Simulation summary

At the HSE03 level, a neutral H interstitial defect in NiCu3 (#139) (32-atom cell) shows an electronic density of states near the Fermi level (within about 0.4 eV) of 0.289 states/eV per atom.
According to DFT (PBEsol), substitutional Mo on the Fe site (site 3 of 4) in Fe4Co7Pt3 (#99) (12.5% Mo) has an electronic density of states near the Fermi level (within about 0.4 eV) of 1.035 states/eV per atom, a spin polarization near the Fermi level of -42.65 %, a total spin moment per cell of 42.35 μ_B and a maximum local spin moment of 2.728 μ_B.